Simulation summary

monoclinic Zr4GeTe5 [C2/m, #12] by Ziman's formula (on r²SCAN's electron-phonon coupling, with PBEsol's spin-orbit correction) -> rise of the phonon-limited resistivity with temperature at 300 K in r2SCAN, with any correction for spin-orbit coupling 0.352 % per K
trigonal NaSrLaF6 [P3, #143] by r2SCAN -> energy of formation -4.09 eV/atom